DFT results

2H-tungsten diselenide, Ta at the W position paired with a vacancy on the Se sublattice, 2H phase, at the experimental lattice parameters, q = -1 by DFT-r2SCAN -> mean QTAIM charge q(W) of 2 atoms 2.5 Å from the centre of the defect 0.84 e, mean QTAIM charge q(Se) of 2 atoms 2.6 Å from the centre of the defect -0.65 e, Se Bader charge (one atom, 2.8 Å from the defect center) -0.62 e, mean QTAIM charge q(Se) of 2 atoms 3.4 Å from the centre of the defect -0.58 e, mean QTAIM charge q(W) of 2 atoms 3.5 Å from the centre of the defect 1.05 e, mean QTAIM charge q(Se) of 2 atoms 3.6 Å from the centre of the defect -0.61 e
boron nitride (BN) [#216], PKA on the B sublattice, one 117 eV recoil event along [0.27 -0.77 1] in a 184-atom cell at 0 K, 4-fold coordinated by N, launched 48° from the vector to a bonded neighbour, initial line of flight passing 0.6 Å from the B atom 2.5 Å ahead by HSE06 on r2SCAN geometries (remark: not checked against measurements) -> stored energy E_stored of the displacement damage after structural relaxation 15.84 eV
Si3N4 (amorphous, surface NH2: 4.3 nm⁻², surface NH: 4.3 nm⁻²), band of the antisymmetric N-H stretch of NH2 bonded to Si (the higher in wavenumber of 2 such; one mode per cell) at the reacting site before the step N-H* + Hf(NMe2)4 → N-Hf(NMe2)3* + HNMe2, cell covering 1.2 square nanometres by r2SCAN+rVV10 (remark: such values missed their lab check in r2SCAN+rVV10; one small patch, and a learned potential made the glass) -> harmonic frequency 3603 cm⁻¹, anharmonicity-corrected wavenumber (Morse model) 3444 cm⁻¹, harmonic frequency with H replaced by D 2656 cm⁻¹
initially bare Mo(110), then modified (added N: 10.7 per nm²), recoil ejection of N from the surface, kick along the outward normal to the N atom, which has 3 N-Mo bonds to the surface and lies 0.33 Å below the highest atom, 0.84 nm² cell at 0 K, one trajectory after a recoil of 10.2 eV by r2SCAN molecular dynamics -> potential energy change at 4.63 fs 1.12 eV, potential energy change at 9.69 fs 2.95 eV, potential energy change at 14.42 fs 4.29 eV, potential energy change at 20.76 fs 5.10 eV, potential energy change at 27.67 fs 5.60 eV, potential energy change at 36.48 fs 6.14 eV
dimer-reconstructed Ge(100)-(2×1) surface with each dimer atom capped by one Br, etch step (*Ge)GeBr3 + F(g) → *Ge• + GeBr3F(g) (F• breaking the last Ge-Ge back bond; once the site has reacted with 2 Br2), simulation cell with a 1.28 nm² cross-section parallel to the surface by HSE06-D3(BJ)//r2SCAN+rVV10 with a ωB97M-V cluster correction (remark: r2SCAN+rVV10 missed its lab check on barriers; includes the strain of a crowded layer; semilocal DFT tends to lower or remove radicals' barriers) -> activation energy from the adsorbed state 0.08 eV, transition state energy with respect to the separated reactants -0.57 eV
clean TiN(100), surface Ti atom (bonded to 5 N, and to Si of the adsorbate; level with the adsorbate-free surface's top heavy atom) beside the adsorbed product of the step SiH(NMe2)3 → SiH(NMe2)2* + NMe2*, adsorbed at a surface density of 0.86 × 10¹⁴ per cm² by r2SCAN on r2SCAN+rVV10 geometries (remark: the program warned about the relaxation's electronic state; the product may have lower forms) -> net Bader charge of the titanium atom in the ground state 1.79 e, Bader charge on Ti in the core-hole state, including the charge of the hole 1.41 e
fluorinated wurtzite ZnO(10-10), with 11.9 F per nm², Cl atom (in Cl3Zr; bonded to Zr, and to Zn of the surface) of reacted ZrCl4 (split into Cl3F2Zr (with F2 from the slab, on O and Zn) and Cl (on Zn)), coverage 0.75 per nm² by r2SCAN on r2SCAN+rVV10 geometries (remark: the surface is metastable, as it has a lower form; other products may be lower) -> net Bader charge of the chlorine atom in the ground state -0.60 e, Bader charge on Cl in the core-hole state, including the charge of the hole 0.05 e, Bader electron gain ΔN of the adsorbate in response to core ionization (overestimates the transferred charge) 0.28
TS1 (Ge(OH)3-OGe(OH)3 + HF, Ge–O cleavage, GeO2 cluster model, aq.), no further explicit waters, etchant at 1 mol/L, associative path; at this point: Ge-F forms and H transfer by B3LYP-D4/C-PCM -> Ge–O_LG distance (LG: leaving group) 1.742 Å, imaginary frequency (absolute value) 79 cm⁻¹, Ge···F distance for the bond being formed 2.539 Å, angle between the incoming and leaving groups at the reaction center 70 deg